{"compound": "Na2Si2O5", "space_group": "Pbcn", "method": "r²SCAN", "ρ [g/cm³]": 2.51, "energy relative to competing phases [meV atom⁻¹]": -7, "atomisation energy per atom [eV atom⁻¹]": 5.58, "experimental value": "density = 2.48 g/cm³ (α, high-temperature orthorhombic)"}